Computed values

r2SCAN+rVV10 run on Cmcm V2B3(010) on Fm-3m NaH(100) (remark: this method failed a lab check: work of separation) finished: work of separation = 1.27 J m⁻²